DFT results

## GeSiC₂ (R3m), [11̄00], [0001] shear strain component = +2.4%
HSE06 results
calculated minimum direct band gap: 2.646 eV

## TaNi₅ (F4̄3m)
PBEsol results
νH: 0.292
longitudinal sound velocity vl (polycrystalline): 5.956 km s⁻¹
isotropic aggregate VS: 3.227 km s⁻¹
θD from elastic constants: 475.7 K

## ZrTiSi2 (P21/m)
PBEsol results
bulk modulus: 152 GPa

## YAgSe₂ (P3̄m1)
HSE06 results
effective mass of electrons: 0.63 m0

## LaCuSe₂ (Pmma)
HSE06 results
calculated minimum direct band gap: 1.281 eV

## BaMgC₂O₆ (R3̄)
LDA results
effective mass of electrons: 0.95 m0

## Y₂ScPt₆Pd₃ (C2/m), ε_biax = +1.5% in the (010) plane
r2SCAN results
longest center-to-vertex distance in the Y coordination polyhedron: 2.934 Å
strain component in the direction normal to (010): -1.142 %

## RbCrF6 (R-3)
PBEsol results
magnetic moment: 0.1 μ_B/atom

## RbInSe (Cmcm), [010] axis strained uniaxially by +2%
LDA results
cell volume per atom: 32 A^3/atom

## ZrTi₇C₂N₂ (Imm2)
LDA results
remark: doubtful: it includes the strain energy of another functional's geometry
ΔE_mix vs. Cmmm Zr₄CN and Cmmm Ti₄CN: 24.39 meV/atom

## Ir₂CuZn₃ (Cmmm), fixed Ir₂AuZn₃ cell
HSE06 results
min. optical phonon freq. at Γ (imag. as negative): 53.20 cm-1

## Pt₄Pd₄ZnAg (C2/m)
GAM results
cell volume per atom: 16 A^3/atom